First-principles data

- zinc-blende SiGe (space group F-43m), Re on Si's site, an ordered alloy, charge +1, spin 1, about Td symmetry, nucleus: Re with 4 Ge at 2.46 Å, part of the defect and with the most spin: hybrid DFT (HSE06) (remark: transition-metal guests' couplings missed their lab check; a mean over unlike nuclei or directions; the orbital term is left out, and may be large) anisotropic ¹⁸⁷Re hyperfine constant b (A∥ = a + 2b) 0.00 MHz
- wurtzite aluminum nitride (space group P63mc), Re dopant on an Al site, charge -1, spin 5/2, about C3v symmetry, nucleus: Re with 4 N at 2.09 to 2.15 Å, part of the defect and with the most spin: DD-PBE0 on HSE06 geometries (remark: transition-metal guests' couplings missed their lab check; the orbital term is left out, and may be large) anisotropic ¹⁸⁷Re hyperfine constant b (A∥ = a + 2b) -0.18 MHz